| compound | symmetry | method | mean atomic volume [Å³ per atom] |
|---|---|---|---|
| Y₃Ag₂In | P4/mmm | DFT (PBEsol) | 23.9 |